Calculated properties

orthorhombic RbMgAuSe2 (Cmme), keeping the RbMgAuTe2 lattice; HSE06 hybrid DFT; calculated VBM–CBM gap 2.68 eV
monoclinic InSnI3 (C2/m); r2SCAN+SOC; formation energy per atom -0.65 eV atom⁻¹
monoclinic CaLa2TiO6 (C2/m); r2SCAN meta-GGA; formation energy per atom -3.56 eV atom⁻¹
rhombohedral Ba2Cd3Ge (R-3m); SCAN+rVV10; formation energy per atom -0.39 eV atom⁻¹
triclinic AgGaCl3Br (P1), uniaxial strain ∥ [100]: +1%; HSE06 hybrid DFT; lowest ω_opt(Γ) (< 0 if imaginary) 24.27 1/cm
rhombohedral CaGa2Sb2O7 (R32); DFT (PBEsol); CBM effective mass 0.91 m₀
trigonal Cd3MgS3Te (P3m1); r2SCAN meta-GGA; CBM effective mass 0.16 m₀
Mg2CdHgTe4 (Pm); MACE-MPA-0 (machine-learned potential); bulk modulus 20 GPa
tetragonal Cu4Sn (I4/m); optPBE-vdW; mean atomic volume 14.3 Å3/atom
hexagonal MgTiAu2 (P63/mmc), keeping the MgScAu2 lattice; r2SCAN meta-GGA (remark: doubtful); electron-phonon resistivity at 300 K 152.3 uOhm cm
monoclinic Zn7SeS5Te (Cm); PBEsol+D3(BJ) (remark: doubtful: it includes the strain energy of another functional's geometry); energy of mixing ΔE_mix (reference states: Zn7Se6Te and Zn7S6Te, both in space group Imm2) 0.895 meV per atom
In3GaAlSb5 (Cm); r2SCAN meta-GGA; D_calc 5.342 g/cm3; average nearest-neighbor distance ⟨d_NN⟩ 2.719 Å; lattice parameter a 23.46 Å; b 4.519 Å; lattice constant c 6.399 Å; ∠(a, c) of the conventional cell 105.8 °
orthorhombic ordered GaAs0.25Sb0.75 (Pmm2), keeping the In4AsSb3 lattice; DFT (PBEsol); calculated VBM–CBM gap 0.00 eV; vs lab value: unstrained GaAs0.25Sb0.75 (alloy, F-43m): band gap 0.68 eV (polycrystal, 300 K, optical)
monoclinic AsS2 (P21); r2SCAN+D3(BJ); mean atomic volume 22.7 Å3/atom
Al3P2As (I-4m2); WC; formation energy per atom -0.55 eV atom⁻¹
tetragonal Y2FeNi (P4/mmm); PET-OMat-S (machine-learned potential); mean atomic volume 18.8 Å3/atom